First-principles data

1. (2×1)-reconstructed Si(100) carrying one F on every dimer atom, etch step (*Ge)2(*SiF)SiF + HF(g) → (*Ge)2SiF2 + *SiHF (HF breaking the Si-Si dimer bond; Ge in place of two of the site's Si neighbours), 1.18 nm² supercell: HSE06-D3(BJ)//r2SCAN+rVV10 (remark: r2SCAN+rVV10 missed its lab check on barriers) activation barrier relative to the adsorbed state 1.52 eV, energy of the TS referenced to the separated reactants 1.30 eV, barrier height for the reverse reaction 2.72 eV, effective barrier, defined as the largest rise from any state to a later state 1.52 eV
2. non-crystalline In–Ga–Zn oxide with [In]:[Ga]:[Zn] = 5:1:6, Zn atom (bonded to 3 O; to 4 O without the defect; 3.64 Å from the defect) at interstitial H (charge -1; as H on metal; nearest metals Zn at 1.7 Å, In at 2.0 Å, In at 2.8 Å, In at 3.0 Å and Zn at 3.1 Å): r²SCAN (remark: such values missed their lab check; a learned potential made the glass; usually not the lowest form at this charge) C_Q (e²qQ/h) of ⁶⁷Zn 44.5 MHz, EFG asymmetry parameter η 0.59